First-principles data

A neutral Ag-site vacancy (V_Ag) in monoclinic Ag2 Hg1 S1 Se3 Sn1 (Cm, no. 8) (silver-rich environment) was studied in r2SCAN+rVV10, where its formation enthalpy equals 0.48 eV. A neutral Ge-site vacancy (V_Ge) in trigonal Ge2 In1 Sb1 Te5 (P3m1, no. 156) (germanium-rich environment) was studied in r2SCAN+rVV10, where its formation enthalpy equals 0.45 eV. A neutral Mn-site vacancy (V_Mn) in wolframite-type MnMoO4 (manganese-rich environment) was studied in r2SCAN+U, where its formation enthalpy equals 5.17 eV. A neutral Mg-site vacancy (V_Mg) in monoclinic intermetallic Mg3Au6In (P21/m, no. 11) (magnesium-rich environment) was studied in r²SCAN, where its formation enthalpy equals 1.16 eV. A neutral Cu-site vacancy (V_Cu) in chalcopyrite CuGaSe2 (copper-rich environment) was studied in r2SCAN+rVV10, where its formation enthalpy equals 0.16 eV. Within r²SCAN, a neutral Zr-site vacancy (V_Zr) in orthorhombic intermetallic ZrPt (Cmcm, no. 63) (zirconium-rich environment) is found to have a formation enthalpy of 3.98 eV. A neutral O-site vacancy (V_O) in rhombohedral Ge1 Na2 O6 Te1 (R3, no. 146) (oxygen-rich environment) was studied in r²SCAN, where its formation enthalpy equals 2.84 eV. Within r2SCAN+rVV10, a neutral S-site vacancy (V_S) in orthorhombic Ge1 Pt1 S1 (Pca21, no. 29) (sulfur-rich environment) is found to have a formation enthalpy of 3.55 eV. Within r²SCAN, a neutral Ga-site vacancy (V_Ga) in monoclinic intermetallic LiAu3Ga (P21/m, no. 11) (gallium-rich environment) is found to have a formation enthalpy of 1.04 eV. A neutral O-site vacancy (V_O) in orthorhombic yttrium aluminum oxide YAlO3 (Pnma, no. 62) (oxygen-rich environment) was studied in r²SCAN, where its formation enthalpy equals 7.08 eV. A neutral O-site vacancy (V_O) in zinc-blende CoO (oxygen-rich environment) was studied in r2SCAN+U, where its formation enthalpy equals 4.54 eV. A neutral Mg-site vacancy (V_Mg) in hexagonal magnesium rhodium boride MgRh3B2 (P6/mmm, no. 191) (magnesium-rich environment) was studied in r²SCAN, where its formation enthalpy equals 1.89 eV. A neutral Zn-site vacancy (V_Zn) in hexagonal intermetallic CeNi4Zn (P-6m2, no. 187) (zinc-rich environment) was studied in r²SCAN, where its formation enthalpy equals 1.01 eV. A neutral N-site vacancy (V_N) in hexagonal aluminum hafnium nitride AlHf4N3 (P63/mmc, no. 194) (nitrogen-rich environment) was studied in r²SCAN, where its formation enthalpy equals 3.59 eV. Within r²SCAN, a neutral Ge-site vacancy (V_Ge) in monoclinic Gd2 Ge1 O5 (P21/c, no. 14) (germanium-rich environment) is found to have a formation enthalpy of 8.01 eV. Within r²SCAN, a neutral Sn vacancy in ilmenite CdSnO3 (R-3) (Sn-rich) is found to have a formation enthalpy of 10.53 eV. A neutral O-site vacancy (V_O) in monoclinic magnesium indium ruthenium oxide MgIn3Ru4O16 (P2, no. 3) (oxygen-rich environment) was studied in r²SCAN, where its formation enthalpy equals 1.92 eV. A neutral C-site vacancy (V_C) in monoclinic uranium hafnium niobium carbide UHfNb2C4 (P2/m, no. 10) (carbon-rich environment) was studied in r²SCAN, where its formation enthalpy equals 1.48 eV. A neutral Hf-site vacancy (V_Hf) in triclinic ordered Hf0.875Ti0.125O2 (P1, no. 1) (hafnium-rich environment) was studied in r²SCAN, where its formation enthalpy equals 15.07 eV. Within r2SCAN+rVV10, a neutral Ta-site vacancy (V_Ta) in monoclinic rubidium tantalum nickel sulfide Rb2TaNiS4 (C2/c, no. 15) (tantalum-rich environment) is found to have a formation enthalpy of 5.27 eV. Within r²SCAN, a neutral Se-site vacancy (V_Se) in tetragonal Sb1 Sc1 Se1 (P4/nmm, no. 129) (selenium-rich environment) is found to have a formation enthalpy of 2.50 eV. Within r2SCANh, a neutral N-site vacancy (V_N) in monoclinic yttrium zirconium nitride YZr5N4 (C2/m, no. 12) (nitrogen-rich environment) is found to have a formation enthalpy of 4.23 eV. Within r²SCAN, a neutral Fe vacancy in Fe3Ir13 (Amm2) (Fe-rich) is found to have a formation enthalpy of 2.18 eV. A neutral Cd vacancy in CuCd2InS4 (I-42m) (Cd-rich) was studied in r²SCAN, where its formation enthalpy equals 2.51 eV.